Computed values

Task: estimate the optB88-vdW on rev-vdW-DF2 geometries result for an ordered monolayer of C6H6O (R-OH → RO* + ½ H2, R = phenyl) on bare W(110) (4.72 molecules per nm², 2 per cell) (remark: not checked against measurements; noisy by about 0.05 eV).
Answer: Φ_bare 5.07 eV

Q: What does optB88-vdW give for WS2 (P63/mmc) (2H polytype, in shear on (0001) along [1-100], other stresses relaxed) (remark: the same calculation in r2SCAN+rVV10 missed its lab check; the crystal gives way abruptly)?
A: The theoretical strength in shear τ_th (first local maximum of the Cauchy stress) is 0.49 GPa.

Q: What does r2SCAN ΔSCF give for a Ti_Ga-Oᵢ pair in monoclinic Ga₂O₃ (charge +1, on the Ga site with 6 O at 1.94 to 2.07 Å and the O site with 3 Ga at 1.84 to 1.94 Å, atom: O with 1 O at 1.50 Å, 1 Ti at 2.00 Å and 1 Ga at 2.08 Å, part of the defect) (remark: such values missed their lab check)?
A: The O 1s core-level shift with respect to the site-averaged pristine bulk value is 2.06 eV, the initial-state term of ΔE_B(O 1s) (reference: mean over O sites in the perfect lattice) is 2.52 eV and the final-state contribution to the O 1s core-level shift relative to the average over O sites in the perfect crystal is -0.46 eV.

Task: estimate the PBEsol ΔSCF on r2SCAN+rVV10 geometries result for a surface O atom (bonded to 2 Hf, and to Ga of the adsorbate; 0.7 Å below the adsorbate-free surface's top heavy atom) beside the adsorbed product of the step O-H* + O-Ga(OH)2* → (O)2Ga(OH)* + H2O (earlier: GaMe3 binds at O-H and loses Me as CH4, then H2O replaces the grafted group's Me with OH, releasing CH4 (twice)) on hydroxylated monoclinic HfO2(-111), with 2.3 terminal OH and 2.3 bridging OH per nm² (coverage 0.76 per nm²) (remark: its lab check passed, but had no case like this; the product may have lower forms).
Answer: O 1s BE (vs. E_vac of the adsorbate-free surface, one-point calibration to experiment) 535.35 eV and O 1s BE shift from the substrate signal 0.00 eV